Calculations on Y4AsP2S (P2/m) with r2SCAN yield a C11 of 170 GPa, a C12 of 43.5 GPa, a C13 of 56.6 GPa, a C22 of 170 GPa, a C23 of 56.8 GPa and a C33 of 155 GPa.

Calculations on Rb2HfTeO6 (Fm-3m, no. 225) with r2SCAN yield a principal component of the electric field gradient at the rubidium site of 0.00 ×10²¹ V/m², a principal component of the electric field gradient at the hafnium site of 0.00 ×10²¹ V/m², a principal component of the electric field gradient at the tellurium site of 0.00 ×10²¹ V/m², a principal component of the electric field gradient at the oxygen site of 13.1 ×10²¹ V/m², an asymmetry parameter of the electric field gradient at O of 0.00 and a magnitude of CQ(O) of 8.14 MHz.

Calculations on Ba3ScP3 (Pnma, no. 62) with r2SCAN+rVV10 yield a density of states effective mass for electrons of 2.1 m₀, a conduction-band effective DOS at room temperature of 7.7e+19 cm⁻³, an energy offset of the second conduction band from the first of 0.00 eV, a hole effective mass of 2.8 m₀, a density of states effective mass of holes of 3.1 m₀ and an effective density of states at the valence band edge at room temperature of 1.4e+20 cm⁻³.

Calculations on Sr2ZrF8 (C2/m) with r2SCAN yield a ratio of bulk modulus to shear modulus of 1.90, a longitudinal acoustic velocity of 4.73 km s⁻¹, a transverse sound velocity of 2.63 km s⁻¹, an average speed of sound of 2.93 km s⁻¹, a θD of 367 K and a minimum phonon thermal conductivity of 0.99 W/(m K).

Calculations on Y6RhIr5 (Cmmm, no. 65) with r2SCAN yield an average volume per atom of 19.9 Å3/atom.

Calculations on V-phase Sc2AlSi2 with r2SCAN (remark: metallic, and in good metals electrons carry most of the heat) yield an electronic thermal conductivity κe at room temperature estimated using the Wiedemann-Franz law of 27 W/(m K), a ratio of bulk modulus to shear modulus of 1.34, a longitudinal acoustic velocity of 8.05 km s⁻¹, a transverse sound velocity of 4.92 km s⁻¹, an average speed of sound of 5.44 km s⁻¹, a θD of 626 K and a minimum phonon thermal conductivity of 1.5 W/(m K).

With r2SCAN, we obtain for Sc6P2S3 (C2/m, no. 12) a bulk modulus K of 91 GPa.

With r2SCAN, we obtain for La2PdZn2 (C2/m, no. 12) an average Bader volume of La of 25.3 Å^3, an average Bader volume of Pd of 24.4 Å^3 and an average Bader volume of Zn of 22.0 Å^3.

Calculations on HfNi4Zn (F-43m, no. 216) with r2SCAN yield a shear modulus of elasticity of 81.5 GPa, a Young's modulus of 215 GPa, a Poisson's ratio of 0.32, a mass density of 10.6 g cm⁻³, a bulk modulus B of 194 GPa and a universal elastic anisotropy (AU) of 0.17.

With r2SCAN, we obtain for LaP5O14 (P1, no. 1) a mh at 3° to [100] of 15 m₀.

With r2SCAN+rVV10, we obtain for Tl2CdSnSe4 (I-42m, no. 121) an average volume per atom of 27.9 Å3/atom.

Calculations on TlCuMnTeSe2 (P21/m, no. 11) with r2SCAN yield a ΔEf of -0.45 eV/atom.

With r2SCAN+U+rVV10, we obtain for LiMn3Cl8 (C2/m, no. 12) an average Bader volume of Li of 3.5 Å^3, an average Bader volume of Mn of 10.6 Å^3 and an average Bader volume of Cl of 28.5 Å^3.

Calculations on TaVO5 (P4/n, no. 85) with r2SCAN yield a ratio of bulk modulus to shear modulus of 0.93, a longitudinal acoustic velocity of 4.74 km s⁻¹, a transverse sound velocity of 3.15 km s⁻¹, an average speed of sound of 3.44 km s⁻¹, a θD of 436 K and a minimum phonon thermal conductivity of 1.1 W/(m K).

With r2SCAN, we obtain for MgPd3Ga (Cmcm, no. 63) a lightness in the CIE L*a*b* color space of 79, a CIELAB a* of 6, a b* value of 9 and a C* value in CIELAB color space of 10.

With HSE06, we obtain for KB5O7(OH)2 (P21/c) a calculated energy band gap of 7.68 eV.